Computed values

a-InGaZnO₄, Zn atom (bonded to 4 O; 3.76 Å from the defect) at interstitial H (charge -1; as a hydroxyl; nearest metals Zn at 2.3 Å, In at 2.4 Å, Zn at 2.4 Å, Zn at 2.5 Å and Zn at 2.8 Å) by r²SCAN (remark: such values missed their lab check; a learned potential made the glass; it may ionize in a larger cell; metals trap two of the electrons, and in HSE06 such forms are almost never as stable as charge +1; includes a lasting rearrangement of the glass; the sign means little, as η is near 1) => C_Q (e²qQ/h) of ⁶⁷Zn 25.1 MHz, asymmetry parameter η of the electric field gradient tensor 0.99